{"compound": "HfZrO4", "space_group": "P-4m2", "method": "RPBE", "atomic volume [Å³ per atom]": 11.8}
{"compound": "anti-Th3P4-type La4Bi3", "method": "vdW-DF-C09", "atomic volume [Å³ per atom]": 33.4}